Computed values

When O vacancy with added N near the amorphous SiO2/amorphous InGaZnO4 interface (at a depth of 6.3 Å in amorphous InGaZnO4 from interface 2) is calculated with DFT (r2SCAN) (remark: one site in one model; a metastable level in HSE06; the glass itself may hold the carrier; the same calculation in HSE06 missed its lab check), the trap energy ET − EV for the +1/0 transition, with respect to the a-InGaZnO4 valence band is 1.28 eV and the trap energy ET − EV for the 0/-1 transition, with respect to the a-InGaZnO4 valence band is 1.29 eV.